{"compound": "Ag8Ge", "space_group": "I4/mmm", "method": "r²SCAN+rVV10+SOC", "density of electronic states g(E) within roughly 0.2 eV on either side of the Fermi level [states/eV per atom]": 0.235}
{"compound": "V2MoAl", "space_group": "P42/mmc", "system": "-1.5% uniaxial strain along [110], other dimensions held", "method": "r2SCAN", "density of electronic states g(E) within roughly 0.2 eV on either side of the Fermi level [states/eV per atom]": 1.304}
{"compound": "hexagonal Sc₃Co₂Al₄", "space_group": "P6̄, hexagonal", "system": "ferromagnetic", "method": "PBEsol", "density of electronic states g(E) within roughly 0.2 eV on either side of the Fermi level [states/eV per atom]": 0.632, "degree of spin polarisation around EF [%]": -5.06, "largest atomic spin magnetic moment [Bohr magnetons]": 0.494}
{"compound": "1T-hafnium ditelluride", "space_group": "P3̄m1, trigonal", "method": "LDA (VWN)", "density of electronic states g(E) within roughly 0.2 eV on either side of the Fermi level [states/eV per atom]": 0.287, "mean Fermi velocity ⟨vF⟩ [10⁵ m/s]": 4.265}
{"compound": "tetragonal Zr₅WZn₂", "space_group": "I4/mmm, tetragonal", "system": "(110) in-plane biaxial strain of -3%, no out-of-plane cell relaxation", "method": "HSE03+SOC", "density of electronic states g(E) within roughly 0.2 eV on either side of the Fermi level [states/eV per atom]": 0.885}
{"compound": "orthorhombic HgCu₅", "space_group": "Amm2, orthorhombic", "method": "BEEF-vdW", "density of electronic states g(E) within roughly 0.2 eV on either side of the Fermi level [states/eV per atom]": 0.286, "ΔE relative to P6̄2m [meV per atom]": 26.63}
{"compound": "orthorhombic HfIrAu", "space_group": "Cmcm, orthorhombic", "method": "HSE06", "density of electronic states g(E) within roughly 0.2 eV on either side of the Fermi level [states/eV per atom]": 0.408}
{"compound": "hexagonal LaGa₂", "space_group": "P6/mmm, hexagonal", "system": "under uniaxial strain of +2% in the [11̄00] direction", "method": "HSE06", "density of electronic states g(E) within roughly 0.2 eV on either side of the Fermi level [states/eV per atom]": 0.396, "mean Fermi velocity ⟨vF⟩ [10⁵ m/s]": 6.241, "E(ε) − E(0) [meV per atom]": 4.619, "stress along the uniaxial loading direction (positive for tension) [GPa]": 3.051}
{"compound": "tetragonal La₃RhTe₂", "space_group": "I4/mmm, tetragonal", "method": "r2SCAN", "density of electronic states g(E) within roughly 0.2 eV on either side of the Fermi level [states/eV per atom]": 0.700}
{"compound": "Y3MnAl3Si2", "space_group": "P-62m", "method": "PBEsol", "density of electronic states g(E) within roughly 0.2 eV on either side of the Fermi level [states/eV per atom]": 0.569, "degree of spin polarisation around EF [%]": -54.10, "largest atomic spin magnetic moment [Bohr magnetons]": 2.114}
{"compound": "orthorhombic Ti₃SiB", "space_group": "Cmcm, orthorhombic", "method": "optB88-vdW", "density of electronic states g(E) within roughly 0.2 eV on either side of the Fermi level [states/eV per atom]": 0.752}
{"compound": "Nb2C", "space_group": "P-3m1", "method": "AM05", "density of electronic states g(E) within roughly 0.2 eV on either side of the Fermi level [states/eV per atom]": 0.482}